r2SCAN meta-GGA gives Gd$_{2}$O$_{2}$Se [P6$_{3}$/mmc, no. 194] a heat of formation of -3.33 eV atom⁻¹.
r2SCAN+rVV10 gives RhPoCl [C2/m, no. 12] an electron effective mass along [010] of 0.33 m_0, an electron effective mass at 15° from the normal to the ab plane of 0.49 m_0 and an electron mass 15° off the a-axis of 0.71 m_0.
r2SCAN shifted to the HSE06 gap gives Cu$_{2}$Sr$_{2}$TeSF$_{2}$ [P4mm, no. 99] a theoretical onset energy in excess of the band gap E$_{g}$ of 0.11 eV, a direct-transition absorption onset at α = 10 × 10⁴ cm⁻¹ of 3.64 eV, a coefficient of direct absorption for 589 nm light of 0.00 per μm and an ideal solar cell efficiency η (thickness L = 0.5 μm, direct absorption) of 13.4 %.
r2SCAN meta-GGA gives Rh$_{2}$Mg$_{2}$Ge [Immm, no. 71] an elastic modulus c$_{11}$ of 210 GPa, an elastic modulus c$_{12}$ of 104 GPa, an elastic modulus c$_{13}$ of 86.0 GPa, an elastic modulus c$_{22}$ of 231 GPa, an elastic modulus c$_{23}$ of 59.9 GPa and an elastic modulus c$_{33}$ of 110 GPa.
r2SCAN meta-GGA predicts that SnTiGeO$_{6}$ [P$\bar{3}$1c, no. 163] has an elastic modulus c$_{11}$ of 400 GPa, an elastic modulus c$_{12}$ of 164 GPa, an elastic modulus c$_{13}$ of 151 GPa, an elastic modulus c$_{33}$ of 306 GPa, an elastic modulus c$_{44}$ of 126 GPa and an elastic modulus c$_{15}$ of 10.4 GPa.
r2SCAN meta-GGA predicts that MgNiP [Pnma] has a K$_{0}$ of 128 GPa.
r2SCAN meta-GGA gives IrRhCoTi [Pmmm, no. 47] (remark: metallic, and in good metals electrons carry most of the heat) a bulk/shear modulus ratio of 2.00, a longitudinal acoustic velocity of 5.64 km/s, a transverse elastic wave velocity v$_{t}$ of 3.09 km/s, a Debye-averaged speed of sound of 3.44 km/s, a Debye characteristic temperature of 431 K and a κ$_{ph}$,min of 1.2 W/m-K.
r2SCAN+rVV10 gives La$_{2}$GeBi [Cmcm, no. 63] a C$_{abs}$/V of a small sphere in water (400–700 nm) of 13 μm²/μm³ and a C$_{abs}$/V of a small sphere in water (700–1350 nm) of 5.5 μm²/μm³.
r2SCAN meta-GGA gives CaAuP [Pnma] a theoretical min. direct gap (incl. SOC) of 0.78 eV.
r2SCAN+U predicts that Nb$_{2}$CoBaO$_{8}$ [P$\bar{1}$, no. 2] has an AFM ordering temperature (T$_{N}$) of 2.9 K, a T$_{MF}$ of 5.7 K, a θ$_{CW}$ of 3.0 K, a width of the magnon spectrum of 5.2 meV, a highest magnon speed of 1.1 km/s and a slowest magnon speed of 0.15 km/s.
r2SCAN+U+rVV10 predicts that CoLiCl$_{3}$ [P2$_{1}$/m, no. 11] has a total magnetic moment per atom of 0.00 μB per atom.
r2SCAN+rVV10 predicts that ThPbK$_{2}$S$_{4}$ [P2/m, no. 10] has a distance between the nearest thorium and sulfur atoms of 2.76 angstrom, a distance between the nearest lead and sulfur atoms of 2.97 angstrom and a distance between the nearest potassium and sulfur atoms of 3.13 angstrom.
r2SCAN+rVV10 predicts that NbAgBa$_{3}$S$_{6}$ [R$\bar{3}$c, no. 167] has a m$_{e}$* (DOS) of 1.5 m_0, a N$_{c}$ at room temperature of 4.6e+19 per cm³, an energy difference between the first and second conduction bands of 0.00 eV, a hole effective mass of 1.9 m_0, a valence-band density-of-states effective mass of 5.7 m_0 and a N$_{v}$ at room temperature of 3.4e+20 per cm³.
r2SCAN+rVV10 gives tetragonal double perovskite AuAgCs$_{2}$Cl$_{6}$ a m$_{e}$* (DOS) of 2.4 m_0, a N$_{c}$ at room temperature of 9.4e+19 per cm³, an energy difference between the first and second conduction bands of 3.43 eV, a hole effective mass of 0.49 m_0, a valence-band density-of-states effective mass of 1.4 m_0 and a N$_{v}$ at room temperature of 4e+19 per cm³.
r2SCAN+rVV10 predicts that the 155Gd nuclear gamma resonance (NGR) spectrum of GdK$_{3}$P$_{2}$ [Ibam, no. 72] has a Gd Mössbauer isomer shift with respect to a source in SmPd$_{3}$ of 0.30 mm/s, a Gd quadrupole coupling constant of -5.97 mm/s, a principal EFG component V$_{zz}$ at the Gd site of -13.6 ×10²¹ V/m² and a η$_{Q}$(Gd) of 0.15.
r2SCAN meta-GGA gives CuPtLa$_{2}$Ge$_{4}$ [Amm2, no. 38] a principal EFG component V$_{zz}$ at the Cu site of -0.77 ×10²¹ V/m², a η$_{Q}$(Cu) of 0.92, an absolute value of the nuclear quadrupole coupling constant of copper of 4.08 MHz and a highest NQR transition frequency for Cu of 2.31 MHz.